Computed values

crystal	space group	system	functional	remark	result	measured
(110) zinc-blende MgSe surface	-	12.6 Å slab	HSE06@PBE	-	VBM depth below vacuum 6.86 eV	-
ordered Hf0.25Zr0.75O2	Amm2, #38	N dopant on an O site (NO) (site 1 of 6), 12.5% N-doped	PBE0@PBE	-	computed largest spacing between adjacent energy levels near the Fermi level 3.141 eV; computed E_gap (HOMO-LUMO) 2.167 eV; net magnetic moment of the simulation cell (spin only) 1 Bohr magnetons; largest single-site spin moment (m_max) 0.231 Bohr magnetons	-
1T-SnSe2	P-3m1, #164	two-dimensional (2D) nanosheet, 3 monolayers	r²SCAN+rVV10	-	conduction band minimum below the vacuum level 5.32 eV	SnSe2 (P-3m1): electron affinity = 5.18 eV (n-type)
Zr2CN	R-3m, #166	-	r²SCAN+SOC	-	electronic density of states near the Fermi level (within about 0.4 eV) 0.258 states/eV per atom	-
ordered NaTa0.5Nb0.5O3	Fm-3m, #225	-	GGA-PBEsol	-	conduction-band effective mass 0.39 m₀	-
(0001) β-Sn3N4 surface	-	3.4 Å slab	RPBE	doubtful: it includes the strain energy of another functional's geometry	specific surface energy 0.75 J m⁻²	-
Si7C	R3	-	r²SCAN	-	atomic volume 15.9 Å^3/atom	-
MgZrN2	R-3m, #166	Al dopant on a Mg site (AlMg), substituted fraction x = 1/7	PW91	-	computed largest spacing between adjacent energy levels near the Fermi level 0.952 eV; computed E_gap (HOMO-LUMO) 0.000 eV	-